compound	symmetry	case	functional	remark	result
orthorhombic Ag-Cu-Al compound Ag3Cu4Al5	Cmm2	10 GPa	GGA-PBE	doubtful	N(E) within ~0.4 eV of E_F 0.269 states/eV per atom
rhombohedral magnesium tin oxide Mg4SnO5	R-3m	-	GGA-PBE	-	directional harmonic mean hole mass ⟨1/m_h*⟩⁻¹ 1.862 m0